DFT results

According to DFT (r2SCAN), BaFeN3 in #12 has a formation energy per atom of -0.34 eV atom⁻¹.